| crystal | symmetry | system | theory | remark | result |
|---|---|---|---|---|---|
| CaCo2O6 | P-31m | +1.5% uniaxial strain along [11-20] | DFT (r2SCAN) | doubtful: the cells may differ in a second way, such as a distortion that only some of them made, so their differences needn't come from the stated change | lowest optical phonon at the zone centre (negative if imaginary) -296.0 cm⁻¹ |
| trigonal Ag<sub>2</sub>AlGaO<sub>4</sub> | P-3m1, no. 164 | 1 + 1 superlattice | RPA@r2SCAN | - | formation energy -1.82 eV per atom |
| tetragonal Sc<sub>3</sub>Pd<sub>2</sub>Pt | P4/mmm, no. 123 | - | hybrid DFT (HSE06) | - | density of states within about 0.2 eV of the Fermi level 0.456 states/eV per atom |
| hexagonal cesium magnesium iodide | P6<sub>3</sub>/mmc, no. 194 | - | DFT (r2SCAN) | - | volume 42.0 Å³ per atom |
| tetragonal BaLaS<sub>2</sub>F | P4/nmm, no. 129 | +0.5% biaxial strain in the (100) plane | PET-OMat-S (machine-learned potential) | - | volume 26.7 Å³ per atom |
| monoclinic AgCuGa<sub>2</sub>S<sub>2</sub>Te<sub>2</sub> | C2, no. 5 | on the lattice of AgCuIn2S2Te2 | DFT-PBEsol | - | lowest optical phonon at the zone centre (negative if imaginary) 42.99 cm⁻¹ |
| orthorhombic Pb<sub>4</sub>S<sub>3</sub>Te | Amm2, no. 38 | - | OFR2 | - | volume 27.9 Å³ per atom |
| rhombohedral TaNb<sub>4</sub> | R-3m, no. 166 | on the lattice of TaMo4 | DFT (LDA) | - | density of states within about 0.2 eV of the Fermi level 1.302 states/eV per atom |
| cubic LiTiRhPb | F-43m, no. 216 | -0.5% uniaxial strain along [001] | DFT-PBEsol | - | volume 15.7 Å³ per atom |
| tetragonal MoZrCrRu | P4mm, no. 99 | - | MACE-MPA-0 (machine-learned potential) | - | lowest optical phonon at the zone centre (negative if imaginary) 86.50 cm⁻¹ |
| Sn2S2SeTe | P1 | - | HSE06+D3(BJ) | - | volume 24.6 Å³ per atom |
| rhombohedral Al<sub>4</sub>BP<sub>5</sub> | R3m, no. 160 | - | DFT (r2SCAN) | - | density 2.409 g/cm³; mean distance to the nearest neighbour 2.250 Å; lattice constant a 3.752 Å; lattice constant c 46.40 Å; mean distance from the P site to its first shell of neighbours 2.303 Å |
| MgCd2O3 | Cc | - | DFT (r2SCAN) | - | mean distance from Cd to its 4 nearest neighbours 2.198 Å |
| orthorhombic InB<sub>3</sub>Sb<sub>2</sub>As<sub>2</sub> | Amm2, no. 38 | - | DFT (r2SCAN) | - | lowest optical phonon at the zone centre (negative if imaginary) -26.09 cm⁻¹ |
| hexagonal Ni<sub>3</sub>In<sub>2</sub>Ge | P6/mmm, no. 191 | on the lattice of Ni3In2Sn | DFT (r2SCAN) | - | lowest optical phonon at the zone centre (negative if imaginary) -74.28 cm⁻¹ |
| rhombohedral Ga<sub>5</sub>PSb<sub>4</sub> | R3m, no. 160 | - | MS-PBEl | - | density of states within about 0.2 eV of the Fermi level 0.033 states/eV per atom |